{"formula": "AgInTe2", "sg": "I-42d", "case": "Pb substituting for In, 1 in 8", "xc": "DFT (PBEsol)", "energy of substitution [eV]": 0.81}
{"formula": "Pt2Te3", "sg": "C2/m", "case": "Ge substituting for Pt (next to 3 Pt and 3 Te), 1 in 12", "xc": "MACE-MPA-0 (machine-learned potential)", "energy of substitution [eV]": 0.95}